Pd3Se [#63] by PBEsol+DMFT at 600 K with a fixed double counting, paramagnetic => paramagnet's gap by DMFT 0.0 eV, mass enhancement by DMFT 1.09, electronic heat capacity coefficient γ by DMFT, per formula unit 2.1 mJ/(mol K²), largest instantaneous local moment along one axis by DMFT 0.72 μB, paramagnet's largest lasting local moment along one axis by DMFT 0.02 μB
Ni6MoO8 [#225] by r2SCAN+U => density 6.38 g/cm³, energy above competing phases 110 meV/atom
Mn2FeGe [#119] by r²SCAN => density 7.63 g/cm³, cohesive energy 3.86 eV/atom, states at Fermi level 0.441 per eV per atom
YNi4PSe4 [#143] by r2SCAN+rVV10 => energy above competing phases 68 meV/atom, cohesive energy 4.64 eV/atom, states at Fermi level 0.48 per eV per atom